First-principles data

Within PBEsol, ScAl2N3 [Imm2, no. 44] is found to have a calculated band gap Eg of 2.50 eV.
Within PBEsol+U, Mg3VO4 [P2/c, no. 13] is found to have a calculated band gap Eg of 2.22 eV.
L12 CoPt3 (+3% biaxial strain in the (001) plane) was studied in r²SCAN+rVV10, where its calculated band gap Eg equals 0.00 eV.
PdPtSn2S8 [P-1, no. 2] was studied in HSE06+D3(BJ), where its calculated band gap Eg equals 1.06 eV.